r2SCAN+rVV10 run on Mo3B2(201) [P4/mbm] on copper aluminum ditelluride (110) [I-42d] (remark: this method failed a lab check: work of separation) finished: work of separation per unit area = 1.74 J m-2